{"compound": "Sc₂CrIr₅B₂", "space_group": "P4/mbm", "system": "gallium dopant on a boron site, substituted fraction x = 1/8", "method": "GGA-PBEsol", "DOS near EF (about ±0.4 eV) [states/eV per atom]": 0.535, "spin polarization near the Fermi level [%]": 48.77, "total magnetization of the cell [μB]": 9.107, "maximum site-projected spin moment [μB]": 2.263}
{"compound": "ScIr₂NiB", "space_group": "P4/mmm", "system": "neutral nickel antisite on the iridium site, 30-atom host supercell", "method": "r²SCAN", "DOS near EF (about ±0.4 eV) [states/eV per atom]": 0.306}
{"compound": "β1-Cu3Al", "space_group": "Fm-3m", "method": "vdW-DF3-opt2", "DOS near EF (about ±0.4 eV) [states/eV per atom]": 0.266}
{"compound": "beta-ditantalum nitride", "system": "sodium dopant on a tantalum site, substituted fraction x = 1/18", "method": "r²SCAN", "DOS near EF (about ±0.4 eV) [states/eV per atom]": 0.299}
{"compound": "CoAl5", "space_group": "P-3m1", "system": "Ga substituting for Al (site 2 of 3), 1 in 20", "method": "r²SCAN", "DOS near EF (about ±0.4 eV) [states/eV per atom]": 0.437, "spin polarization near the Fermi level [%]": -21.84, "total magnetization of the cell [μB]": 3.171, "maximum site-projected spin moment [μB]": 1.033}
{"compound": "Ir₃RhAl₆", "space_group": "P3m1", "method": "r²SCAN", "DOS near EF (about ±0.4 eV) [states/eV per atom]": 0.452}
{"compound": "ordered In₂.₅Ga₀.₅N₂As", "space_group": "P1", "method": "r²SCAN", "DOS near EF (about ±0.4 eV) [states/eV per atom]": 0.063}
{"compound": "TiTa₂W₅", "space_group": "I4/mmm", "system": "neutral tungsten vacancy (next to 8 W), 32-atom host supercell", "method": "r²SCAN", "DOS near EF (about ±0.4 eV) [states/eV per atom]": 0.851}
{"compound": "L21 FeCo₂Ge", "system": "magnesium dopant on a cobalt site, substituted fraction x = 1/16", "method": "r²SCAN", "DOS near EF (about ±0.4 eV) [states/eV per atom]": 0.315, "total magnetization of the cell [μB]": 46.99, "maximum site-projected spin moment [μB]": 3.175}
{"compound": "Ba₂Pd₆CuP", "space_group": "R3̄m", "system": "silver dopant on a copper site, substituted fraction x = 1/4", "method": "r²SCAN", "DOS near EF (about ±0.4 eV) [states/eV per atom]": 0.370}
{"compound": "Be₁₇Zr₂", "space_group": "R3̄m", "method": "LDA", "DOS near EF (about ±0.4 eV) [states/eV per atom]": 0.165}
{"compound": "Sc4SnBiN2", "space_group": "P-6m2", "system": "P substituting for N, 1 in 8", "method": "LDA", "DOS near EF (about ±0.4 eV) [states/eV per atom]": 0.451}
{"compound": "Mo₆PtNi", "space_group": "P4/mmm", "system": "neutral nickel vacancy, 32-atom host supercell", "method": "HSE03", "DOS near EF (about ±0.4 eV) [states/eV per atom]": 0.748}
{"compound": "HfPdNiAl", "space_group": "P3̄m1", "method": "HSE", "DOS near EF (about ±0.4 eV) [states/eV per atom]": 0.402}
{"compound": "AgCu₄Al₃", "space_group": "Pmma", "system": "neutral boron interstitial defect, 32-atom host supercell", "method": "r2SCAN+SOC", "DOS near EF (about ±0.4 eV) [states/eV per atom]": 0.206}
{"compound": "Sc₂Ir₃Ga", "space_group": "P3̄m1", "system": "tin dopant on a gallium site, substituted fraction x = 1/6", "method": "HISS", "DOS near EF (about ±0.4 eV) [states/eV per atom]": 0.247}